DFT (r2SCAN) predicts that a Zn interstitial (Zn_i) in fct CoPt (remark: with the framework broken) has a binding energy of an extra zinc atom to the host lattice of -1.38 eV.